DFT results

We ran PBEsol, with HSE06's band energies on ScGa3O6 (R3) (carriers: electrons) and found that its electron mobility μe along the most favorable axis, from full electron–phonon matrix elements is 290 cm²/(V s), its in-plane (basal) mobility of electrons in a uniaxial crystal is 290 cm²/(V s), its μe ∥ c in a uniaxial crystal is 240 cm²/(V s), its weighted electron mobility μ(m*_DOS/me)^(3/2) is 52 cm²/(V s), its electron momentum scattering time is 53 fs and its n-type Seebeck coefficient magnitude predicted by that model for 10¹⁸ carriers/cm³ is 300 uV/K.

We ran PBEsol, with HSE06's band energies on alpha-PbO2-type SnO2 (Pbcn) (carriers: electrons) and found that its electron mobility μe along the most favorable axis, from full electron–phonon matrix elements is 430 cm²/(V s), its weighted electron mobility μ(m*_DOS/me)^(3/2) is 41 cm²/(V s), its electron momentum scattering time is 52 fs, its n-type Seebeck coefficient magnitude predicted by that model for 10¹⁸ carriers/cm³ is 250 uV/K, its percentage of n-type resistivity due to acoustic-phonon scattering, rounded to the nearest 5% is 0.00 % and its DOS effective mass m*d of electrons with HSE06 band energies is 0.22 m_e.